DFT results

| Crystal | Case | Theory | Remark | Defect level (0/-1) above E_V of a-Al2O3 [eV] |
|---|---|---|---|---|
| Si replacing Al near the interface of an amorphous Al2O3 layer on amorphous SiO2 | 0.1 Å into the amorphous Al2O3 from interface 2, at a site bonded to 4 O | HISS | one site in one model; a metastable level in HSE06; includes a wider rearrangement of the stack; not converged with the cell's size; the same calculation in HSE06 missed its lab check | 4.14 |